First-principles data

With r2SCAN, we obtain for interstitial H paired with Mg substituting for Cu in copper [#225] (supercell, N_sites = 108) a Mg-H distance (in the most stable configuration found) of 3.09 Å.